Computed values

| Crystal | Space group | Functional | Result |
|---|---|---|---|
| BaO6V2 | C222, no. 21 | r²SCAN+U | density 3.92 g/cm³; energy above competing phases -11 meV/atom |
| Ge15Hf24V | Imm2, no. 44 | GGA-PBEsol | density 12.26 g/cm³; energy above competing phases 48 meV/atom; states at Fermi level 0.71 per eV per atom |